DFT results

Task: estimate the optB88-vdW//rev-vdW-DF2 result for AlH$_{3}$(ads) → AlH$_{2}$(ads) + H(ads) on the Ru(0001) surface (remark: the same calculation in rev-vdW-DF2 missed its lab check).
Answer: E$_{a}$ from the adsorbed reactant 0.10 eV and transition-state energy relative to the gas-phase reactant -3.44 eV

Q: What does optB88-vdW//rev-vdW-DF2 give for dissociation of adsorbed CH$_{3}$NCH$_{2}$ into CH$_{3}$NCH* and H* on Si-terminated TaSi$_{2}$(10$\bar{1}$2) (remark: the same calculation in rev-vdW-DF2 missed its lab check)?
A: The E$_{a}$ from the adsorbed reactant is 0.86 eV and the transition-state energy relative to the gas-phase reactant is -1.08 eV.

Q: What does optB88-vdW//rev-vdW-DF2 give for the surface reaction cyclo[CH(O)CHCHCHCH](ads) → Cp(ads) + O(ads) on Rh(111) (remark: the same calculation in rev-vdW-DF2 missed its lab check)?
A: The E$_{a}$ from the adsorbed reactant is 0.56 eV.

Task: estimate the RPBE//rev-vdW-DF2 result for SiH$_{2}$Cl(ads) → SiH$_{2}$(ads) + Cl(ads) on tetragonal MoSi$_{2}$(110) (Mo/Si termination).
Answer: E$_{a}$ from the adsorbed reactant 0.18 eV

Q: What does RPBE//rev-vdW-DF2 give for the surface dissociation step CCHCHCHC* + * → CCHCHCC* + H* on Al/Ni-terminated NiAl(110) (remark: a much lower path may exist)?
A: The E$_{a}$ from the adsorbed reactant is 2.31 eV.

Q: What does RPBE//rev-vdW-DF2 give for Cl loss from Ta(CH$_{3}$)$_{3}$Cl$_{2}$* to give Ta(CH$_{3}$)$_{3}$Cl* and Cl* on the N-terminated (10$\bar{1}$1) facet of epsilon-TaN (remark: it probably has a faster way to split)?
A: The E$_{a}$ from the adsorbed reactant is 0.20 eV and the transition-state energy relative to the gas-phase reactant is -1.34 eV.

Task: estimate the r²SCAN+rVV10//rev-vdW-DF2 result for scission of chemisorbed CH$_{3}$N into adsorbed CH$_{2}$N and adsorbed H on CsCl-type RuSi(110) with Ru/Si termination (remark: the same calculation in rev-vdW-DF2 missed its lab check).
Answer: E$_{a}$ from the adsorbed reactant 0.84 eV

Q: What does optB88-vdW//rev-vdW-DF2 give for the reaction SiIN(C(CH3)(NCH3))(CH3)* → Me-amd* + SiI* on Si-terminated IrSi(011) (axes b < a < c) (Me-amd: N,N'-dimethylacetamidinate) (remark: the same calculation in rev-vdW-DF2 missed its lab check)?
A: The E$_{a}$ from the adsorbed reactant is 0.70 eV.